Simulation summary

HSE06-D3//r2SCAN+rVV10 run on HBr on the bare (10-10) surface of wurtzite ZnO, coverage 0.75 per nm², reacted: split into Br (on Zn) and H (on O), 1 Br-H bond opened (remark: not checked against measurements; other products may be lower) finished: E_ads for reactive adsorption from the gas phase (negative if exothermic) = -2.52 eV
rev-vdW-DF2 run on WF6 adsorbed on a bare TiSi2 (C54) (001) slab, coverage 0.64 per nm², reacted: split into WF4 (on Si and Ti), F (on Si and Ti) and F (on Ti), 2 W-F bonds opened (remark: not checked against measurements; the thin slab distorts; the surface is metastable, as it has a lower form; other products may be lower) finished: E_ads for reactive adsorption from the gas phase (negative if exothermic) = -4.82 eV